Computed values

| crystal | method | remark | valence band offset (Pr₂O₃ relative to Mg₂Ge) [eV] | conduction band offset (Pr₂O₃ relative to Mg₂Ge) [eV] |
|---|---|---|---|---|
| P3̄m1 praseodymium(III) oxide (0001)/Fm3̄m magnesium germanide (111) junction | r2SCAN+rVV10 with HSE06 band edges | 4f levels left out | -3.50 | 1.28 |